{"formula": "monoclinic Ag2TeO3", "sg": "#14", "xc": "HSE06, with r2SCAN's spin-orbit correction", "calculated band gap energy Eg of the photodiode material [eV]": 3.25}
{"formula": "tetragonal Na3CuO2", "sg": "#136", "xc": "r2SCAN", "phononic thermal conductivity κph parallel to the crystallographic a axis at 300 K from the BTE at the r2SCAN level [W m⁻¹ K⁻¹]": 2.51, "κL along b at 300 K (r2SCAN, phonon BTE) [W m⁻¹ K⁻¹]": 2.51, "c-axis lattice thermal conductivity at 300 K from the Boltzmann transport equation with r2SCAN [W m⁻¹ K⁻¹]": 3.20, "Λ50 at 300 K (phonon BTE, r2SCAN) [nm]": 20.9, "κL (avg., isotopically pure, 300 K, r2SCAN-BTE) [W m⁻¹ K⁻¹]": 2.75, "four-phonon scattering fraction for heat-carrying modes at 300 K from the Boltzmann transport equation with r2SCAN [%]": 12.0}